DFT results

## single W adatom on W(110) with the in-plane lattice expanded by 1.5% in both directions
r²SCAN+rVV10 results
d(ad–W), shortest, most stable site: 2.45 Å
height above the topmost atom of the clean surface at the most stable adsorption site: 1.80 Å
Bader charge in the ground-state adsorption site: -0.23 e
abs(μ$_{spin}$) on the adatom (Hirshfeld, lowest site): 0.00 μ_B